First-principles data

PBEsol+DMFT gives Fe2PdNi5 in No. 55 a largest local d moment surviving at long times in the paramagnet of 2.649 Bohr magnetons and a max. instantaneous d moment of 2.832 Bohr magnetons.
PBEsol+DMFT predicts that Ca2FeSbO6 in No. 14 (remark: not the ground state) has a largest local d moment surviving at long times in the paramagnet of 4.699 Bohr magnetons and a max. instantaneous d moment of 4.728 Bohr magnetons.